First-principles data

Si dangling bond (backed by two Si and one O) with added F near the interface of La-doped HfO2/SiO2 on Si(001), 0.4 Å deep in Si, interface 4, bottom Si(001)/SiO$_2$ interface by hybrid DFT (HSE06) (remark: one site in one model; shallow levels aren't counted; a lower structure may be missing) → charge state stable for all Fermi levels in the Si band gap 0.00 e
hcp Co (P63/mmc), Si on Co's site by RPBE (remark: this method missed its lab check) → minimum principal component of the elastic dipole tensor (positive = expansive) -1.0 eV, second-largest principal component of the elastic dipole tensor (positive if the defect expands the lattice) -1.0 eV, largest principal value of the elastic dipole tensor (positive for lattice expansion) -0.9 eV
amorphous InGaZnO$_4$ with a low mass density of 4.75 g cm⁻³, In atom (bonded to 4 O at 2.03 to 2.08 Å), defect-free, melt-quenched sample 6 by LAK on r2SCAN geometries (remark: such values missed their lab check, which had only other elements; a learned potential made the glass; the sign means little, as η is near 1) → C_Q (e²qQ/h) of ¹¹⁵In -98 MHz
cubic Si (Fd$\bar{3}$m, #227), Sn_Si at the perfect screw dislocation, Burgers vector 1/2⟨110⟩, line along ⟨110⟩, core structure: glide set, reconstructed with a double period, one defect per 15.4 Å of line by HSE06 on r2SCAN geometries (remark: the same calculation in r2SCAN missed its lab check) → binding energy to the dislocation (positive = attractive) at a Fermi level 0.22 eV above the VBM 0.30 eV, binding energy to the dislocation (positive = attractive) at a Fermi level 0.95 eV above the VBM 0.30 eV
amorphous In-Ga-Zn oxide (In:Ga:Zn = 1:3:2), O atom (bonded to 2 Ga and 1 Zn; 2.52 Å from the defect) at an O vacancy holding one H (charge -1; as H on metal; the missing O was bonded to 1 In and 2 Ga; nearest metals Ga at 1.5 Å, Ga at 1.7 Å, In at 2.7 Å, Zn at 3.1 Å and In at 3.5 Å) by HSE06 on r2SCAN geometries (remark: such values missed their lab check; a learned potential made the glass; metals trap two of the electrons, and in HSE06 such forms are almost never as stable as charge +1) → C_Q (e²qQ/h) of ¹⁷O 5.52 MHz
wurtzite Al$_{0.67}$Sc$_{0.33}$N doped with 16.7% Ga on the cation sites, film orientation (0001), -1% biaxial strain, Al$_{24}$Sc$_{16}$Ga$_8$N$_{48}$ simulation cell, one quasi-random structure by r2SCAN+rVV10 → Al effective coordination number 4.0, d$_{mean}$(Al), bond length 1.898 Å, Sc effective coordination number 4.0, d$_{mean}$(Sc), bond length 2.066 Å, Ga effective coordination number 4.0, d$_{mean}$(Ga), bond length 1.956 Å
CsCl-type PdIn by hybrid DFT (HSE06) (remark: not checked against measurements) → total Fermi surface area, summed over both spins 33.6 Å⁻², v$_F$ (Fermi-surface average) 13.8 ×10⁵ m/s, g(E$_F$), electronic density of states per atom at the Fermi level 0.263 states/(eV atom)
wurtzite AlN(0001) film sandwiched between two Ir(001) electrodes under short-circuit boundary conditions, single-domain film of 8 cation layers, abrupt interfaces, fcc-Ir coherently strained to the film by r2SCAN+rVV10 (remark: this method missed its lab check; includes any change in the interface's bonding) → change in electron Schottky barrier height on polarization reversal (P away from minus toward the electrode) -0.55 eV, switching-induced shift of the electron injection barrier, extrapolated to a thick film (P away from minus toward the electrode) -0.54 eV, effective screening length of the electrodes -0.018 Å
individual Cu atom on the (111) surface of Au by transition-state theory on PBEsol with r2SCAN+rVV10's prefactor (remark: the same calculation in r2SCAN+rVV10 missed its lab check on barriers) → hopping rate per path in the easiest direction at 25 °C 1.3e+10 s⁻¹, hopping rate per path in the easiest direction at 100 °C 3.8e+10 s⁻¹, hopping rate per path in the easiest direction at 250 °C 1.3e+11 s⁻¹
cubic Li$_2$RhAl (F$\bar{4}$3m, #216) by RPBE (remark: not checked against measurements) → λ$_{ep}$ 0.274, λ$_{tr}$ 0.284, ω$_{ln}$ (log-averaged phonon frequency) 19.1 meV
H_i near the a-HfO$_2$/a-InGaZnO$_4$ interface, depth of 5.6 Å in amorphous HfO$_2$ from interface 2, 1 O neighbor(s) in charge state +1, 2 Hf neighbor(s) in charge state -1 by HISS (remark: one site in one model; one charge is only metastable; the same calculation in HSE06 missed its lab check) → trap energy E$_T$ − E$_V$ for the +1/-1 transition, with respect to the a-InGaZnO$_4$ valence band 4.28 eV
gaseous HfF(OH)3, name: fluorotrihydroxohafnium by ωB97X-D3(BJ) → q$_{Hirshfeld}$(Hf) 0.92 e, q$_{Hirshfeld}$(F) -0.30 e, net Hirshfeld charge per coordinated OH group -0.21 e